Within GFN1-xTB (tight binding), HfZrPt16 (space group C2/m) is found to have an E_mix (ref. HfPt₈ and ZrPt₈, both I4/mmm) of 0.906 meV/atom.